First-principles data

Within r2SCAN+U+rVV10, TlFeBr4 (Pnna) is found to have a field gradient Vzz (Tl) of -2.07 ×10²¹ V/m², a field gradient's asymmetry (Tl) of 0.61, a field gradient Vzz (Fe) of -1.51 ×10²¹ V/m² and a field gradient's asymmetry (Fe) of 0.51.
LaPt$_{2}$Ga$_{2}$ (I4/mmm, tetragonal) was studied in r2SCAN, where its unscreened plasma energy of free electrons equals 5.73 eV, its lowest plasmon equals 13.34 eV, its plasmonic quality −ε1/ε2 at 633 nm equals 0.58, its sunlight absorbed by an opaque piece equals 36 %, its daylight through a 10 nm film equals 47 % and its width of hyperbolic range equals 0.00 eV.
CsCrP$_{2}$O$_{7}$ (P2$_{1}$/c, monoclinic) was studied in r2SCAN+U, where its net magnetic moment equals 0.00 μB/atom.
Ba$_{3}$Sn$_{2}$S$_{7}$ (P2$_{1}$/c, monoclinic) was studied in r2SCAN+rVV10, where its mean Bader charge (Ba) equals 1.52 e, its mean Bader charge (Sn) equals 1.57 e and its mean Bader charge (S) equals -1.10 e.